Calculated properties

r2SCAN gives tetragonal CdMg<sub>4</sub>O<sub>5</sub> in I-4m2 (+4.5% shear, axes [001] and [100]) an avg. NN distance r<sub>NN</sub> of 1.994 Å, a shortest Mg–neighbor distance in the first coordination shell of 1.969 Å and a maximum distance from Mg to its first-shell neighbors of 1.994 Å.

PBEsol predicts that InCuHgSiS4 in I-4 has a volume of 21 Å³ per atom.

r²SCAN+D3(BJ)-ATM gives hexagonal SrSn<sub>3</sub>O<sub>4</sub> in P-62c a volume of 18 Å³ per atom.

PBEsol predicts that Ga2Al3As4Bi in R3m has a calculated band gap E<sub>g</sub> of 0.0 eV.